[HISS] Ca4PdAg [P4/mcc], (110) surface, 10.4 Å film (remark: doubtful: it includes the strain energy of another functional's geometry): surface energy = 0.56 J/m²
[DFT (PBEsol)] GeO2 [C2/m], (001) surface, 19.6 Å film: surface energy = 0.61 J/m²